Calculated properties

Q: What does r2SCAN+rVV10 + spin-orbit coupling give for substitutional CO on the Te site in a freestanding 2H-MoTe2 monolayer (remark: such values missed their lab check)?
A: The transition level above valence band (+1/0) is -0.23 eV, the transition level below conduction band (+1/0) is 1.27 eV, the transition level relative to the vacuum level (+1/0) is -5.18 eV, the transition level above valence band (0/-1) is 0.79 eV, the transition level below conduction band (0/-1) is 0.25 eV and the transition level relative to the vacuum level (0/-1) is -4.16 eV.

Task: estimate the r2SCAN with HSE06 band edges result for As on O's site in Dy2O3 (space group Ia-3) (in the growth that favours it most, with chemical potentials relative to the elements of 0 eV for As and -3.94 eV for O) (remark: an unsure finite-size correction; the guest's 4f shell is frozen; not checked against measurements).
Answer: formation energy with Fermi level at valence band top (charge +5) -7.14 eV, formation energy with Fermi level at valence band top (charge +4) -4.94 eV and formation energy with Fermi level at valence band top (charge +3) -3.49 eV

Task: estimate the HSE06 hybrid DFT result for an O vacancy with added 2 F near the interface of Si4O5N2 on Si(001) (0.3 Å into the amorphous Si4O5N2 from interface 1) (remark: one site in one model; not checked against measurements).
Answer: passivation reaction energy (negative if exothermic) exchanging atoms with F2 molecules (Fermi level at mid-gap of Si) -8.24 eV and passivation reaction energy (negative if exothermic) from 2 HF, releasing H2 (Fermi level at mid-gap of Si) -2.43 eV

Q: What does ωB97M(2)//PBE0-D3(BJ) give for the gas-phase reaction Ir(MeCp)(chd) → Ir(cyclo[CH2CHCHCHCHCH])(MeCp) + H (chd: 1,3-cyclohexadiene) (remark: not checked against measurements)?
A: The reaction enthalpy at 298 K is 378.4 kJ/mol.

Q: What does ωB97M-V//r2SCAN+rVV10 with a CCSD(T) cluster correction give for the etch step (*O)3Si(OH) + HF(g) + MeOH(g) → (*O)3SiF + CH3OH(g) + H2O(g) (HF replacing OH, with MeOH as the proton's relay) on amorphous SiO2 with a surface OH concentration of 4.1 × 10¹⁴ cm⁻² (at a site where one Si atom starts bonded to O at 1.59, O at 1.61, O at 1.64, O at 1.65 Å, 1.45 nm² cell) (remark: r2SCAN+rVV10 missed its lab check on barriers; one patch of a glass that a learned potential made; one site of one small amorphous model; the surface is metastable, as it has a lower form)?
A: The activation barrier (from the adsorbed state) is 1.04 eV, the transition-state energy (relative to the separated reactants) is -0.25 eV and the reverse barrier (from the adsorbed products) is 0.67 eV.

Q: What does HSE06 on r2SCAN geometries give for an In atom (bonded to 5 O at 2.07 to 2.18 Å) in amorphous In2O3 (defect-free, quenched sample 4) (remark: such values missed their lab check, which had only other elements; a learned potential made the glass)?
A: The quadrupole coupling C_Q of ¹¹⁵In is 216 MHz.

Task: estimate the r2SCAN meta-GGA result for polar orthorhombic HfO2 (space group Pca2₁) ((001) film at -3% biaxial strain, single domain, axis 1 the long one and 3 along the polarization as counted from fluorite) (remark: not checked against measurements).
Answer: elastic constant C44 104 GPa, elastic constant C55 114 GPa and elastic constant C66 167 GPa

Q: What does optB86b-vdW give for the GaSe(1L)/Ga2Se3(1L) stack (polar Ga2Se3, α-In2Se3 prototype) (1×1 on 1×1 cells, the polar layer strained to fit, the polar layer's dipole away from GaSe, which lies on its sixfold side) (remark: not checked against measurements)?
A: The valence band offset (GaSe's edge minus the polar layer's) is 0.202 eV, the valence band edge of GaSe relative to the vacuum below the polar layer is -4.769 eV, the conduction band offset (GaSe's edge minus the polar layer's) is 1.221 eV and the conduction band edge of GaSe relative to the vacuum below the polar layer is -2.687 eV.

Q: What does HISS + transition-state theory with r2SCAN prefactors give for interstitial H in amorphous Ga-Zn oxide (Ga:Zn = 5:1) (174-atom sample no. 1) (remark: a learned potential made the glass; the activation energy is too high, to judge by measurements)?
A: The log10 of the defect's diffusivity in cm²/s (at 100 °C, Fermi level at the conduction band minimum, with trapping at charge -1) is -24.2, the log10 of the defect's diffusivity in cm²/s (at 200 °C, Fermi level at the conduction band minimum, with trapping at charge -1) is -19.2, the log10 of the defect's diffusivity in cm²/s (at 300 °C, Fermi level at the conduction band minimum, with trapping at charge -1) is -16.0 and the log10 of the defect's diffusivity in cm²/s (at 400 °C, Fermi level at the conduction band minimum, with trapping at charge -1) is -13.7.

Task: estimate the B3LYP-D4/C-PCM result for the fourth transition state in the aqueous cleavage of the Si-O bond of SiF3-OSi(CH3)3 (a cluster model of a silylated oxide or low-k film) by HF with H3O⁺ (3 further explicit waters, etchant at 1 mol/L, its parts already together, associative path; at this point: Si-O breaks).
Answer: Si-O distance (bond to the leaving group) 3.024 Å and magnitude of the imaginary frequency 52 cm-1

Task: estimate the HSE06 hybrid DFT result for an extra hydrogen atom in an interstitial position near the (001) Si/SiO2 boundary (atomistic model 2) (7.3 Å into the Si from interface 1, bonded to 2 Si at charge +1, bonded to 1 Si at charge -1) (remark: one site in one model).
Answer: net spin moment (charge state 0) 1 μB, length of the H atom's shortest bond, to Si (charge state 0) 1.606 Å, intrinsic atomic orbital (IAO) charge of the H atom (charge state 0) -0.11 e and largest Hirshfeld spin of one atom, on Si (charge state 0) 0.22 μB

Task: estimate the r2SCAN+rVV10 result for one magnesium atom on an unsupported 1T-HfS2 monolayer with two sulfur vacancies, one on each side, at the closest possible distance (where it lands, in a periodic sheet of 46 atoms).
Answer: highest filled level relative to the vacuum (on the atom's side) -4.66 eV and lowest empty level relative to the vacuum (on the atom's side) -4.54 eV